DFT results

When O diffusion along the coincidence interface of Ru(0001) with N-terminated WC-type TaN(0001) (16:13 supercell match, relative rotation 13.9°, with the strain (2.2% and 2.2%) applied to TaN) is calculated with DFT (PBEsol) (remark: the same calculation in r2SCAN missed its lab check; an idealized interface), the O_i migration barrier, [2-1-10] direction is 1.34 eV and the O_i migration barrier, [01-10] direction is 1.34 eV.